First-principles data

Formula & System & Theory & Frequency ν of the softest of the three localized H modes with the host held fixed [cm⁻¹] & Vibrational wavenumber of H in the frozen host (intermediate mode of three) [cm⁻¹] & Highest of three vibrational eigenfrequencies with only the H atom free to move [cm⁻¹] \\
\hline
Co/Si-terminated CoSi(100) with H in a subsurface interstitial position & H areal density 1.3 nm⁻², energetically preferred site between 2.15 and 4.3 Å deep & rev-vdW-DF2 & 990 & 1114 & 1228 \\
atomic H on the Al-terminated θ-CuAl2(001) surface & most favorable site of the most weakly adsorbed atom at a surface coverage of 9.6 H atoms per nm² (7 per supercell), the rest left on the surface & rev-vdW-DF2 & 395 & 478 & 1755 \\
atomic hydrogen incorporated interstitially just below the (100)-oriented Pd surface & 1.6 H atoms/nm², lowest-energy site within 2.15 Å below the surface & rev-vdW-DF2 & 746 & 926 & 1126 \\
subsurface interstitial H under the Si-terminated tetragonal MoSi2(112) surface & 1.2 H atoms/nm², most stable site 2.15 to 4.3 Å deep & rev-vdW-DF2 & 936 & 1006 & 1334 \\